[r2SCAN+rVV10] Na₂HgIn₂Cl₆ (space group No. 12): mean Bader atomic volume of sodium = 9.5 Å³, mean Bader atomic volume of mercury = 42.5 Å³, mean Bader atomic volume of indium = 22.1 Å³, mean Bader atomic volume of chlorine = 33.9 Å³
[r2SCAN meta-GGA] YCu₂B₂C (space group No. 139): mean Bader atomic volume of yttrium = 13.5 Å³, mean Bader atomic volume of copper = 12.4 Å³, mean Bader atomic volume of boron = 7.6 Å³, mean Bader atomic volume of carbon = 14.9 Å³
[r2SCAN meta-GGA] HfTiSnC (space group No. 186): mean Bader atomic volume of hafnium = 13.6 Å³, mean Bader atomic volume of titanium = 10.0 Å³, mean Bader atomic volume of tin = 26.8 Å³, mean Bader atomic volume of carbon = 14.1 Å³
[r2SCAN+rVV10] Tl3Y2PuSe6 (space group C2/m): mean Bader atomic volume of thallium = 30.7 Å³, mean Bader atomic volume of yttrium = 15.4 Å³, mean Bader atomic volume of plutonium = 21.5 Å³, mean Bader atomic volume of selenium = 33.9 Å³
[r2SCAN+rVV10] Cs₂PdAs₂ (space group No. 63): mean Bader atomic volume of cesium = 38.2 Å³, mean Bader atomic volume of palladium = 22.4 Å³, mean Bader atomic volume of arsenic = 33.5 Å³
[r2SCAN meta-GGA] Ag₃AuIn₂ (space group No. 65): mean Bader atomic volume of silver = 18.3 Å³, mean Bader atomic volume of gold = 21.6 Å³, mean Bader atomic volume of indium = 18.8 Å³
[r2SCAN meta-GGA] Ca₃Cr₂H₁₂ (space group No. 164): mean Bader atomic volume of calcium = 13.6 Å³, mean Bader atomic volume of chromium = 10.9 Å³, mean Bader atomic volume of hydrogen = 9.4 Å³
[r2SCAN+rVV10] CaLa₂Se₄ (space group No. 10): mean Bader atomic volume of calcium = 14.4 Å³, mean Bader atomic volume of lanthanum = 22.0 Å³, mean Bader atomic volume of selenium = 39.9 Å³
[r2SCAN meta-GGA] La₂AgAu₃Ge₄ (space group No. 115): mean Bader atomic volume of lanthanum = 22.6 Å³, mean Bader atomic volume of silver = 19.8 Å³, mean Bader atomic volume of gold = 24.0 Å³, mean Bader atomic volume of germanium = 18.4 Å³
[r2SCAN+rVV10] C₁₀H₁₅NO₃ (space group No. 4): mean Bader atomic volume of carbon = 7.2 Å³, mean Bader atomic volume of hydrogen = 6.0 Å³, mean Bader atomic volume of oxygen = 15.5 Å³, mean Bader atomic volume of nitrogen = 10.6 Å³
[r2SCAN+rVV10] C4H12AgCsN2O8S4 (space group C2/c): mean Bader atomic volume of sulfur = 5.6 Å³
[r2SCAN meta-GGA] RaSi₂P₂ (space group No. 105): mean Bader atomic volume of radium = 29.5 Å³, mean Bader atomic volume of silicon = 16.0 Å³, mean Bader atomic volume of phosphorus = 30.4 Å³